Within r²SCAN+U+rVV10, EuFe2Cl8 in P2/c is found to have a mean atoms-in-molecules (AIM) basin volume for Eu of 18.7 Å³, a mean atoms-in-molecules (AIM) basin volume for Fe of 11.1 Å³ and a mean atoms-in-molecules (AIM) basin volume for Cl of 31.0 Å³.

Within r²SCAN, monoclinic Ag5 Au1 Se4 in C2/m, No. 12 is found to have a DOS at the Fermi level (SOC included) of 0.19 per eV per atom.